Compound & Space group & Case & Theory & Calculated smallest direct gap [eV] \\
\hline
CN & Pnnm & ε_biax = +2.4% in the (010) plane, all other strains zero & PBEsol & 3.870 \\
Cd5SSeTe3 & R3m & -1.6% uniaxial deformation along [0001] & DD-r²SCANH & 1.369 \\
NaAlPH & P63mc & pressurized to 5 GPa & HSE06 & 3.901 \\
GeC (germanium carbide) & P42/mnm & same cell size and shape as SiC & B1WC & 3.542 \\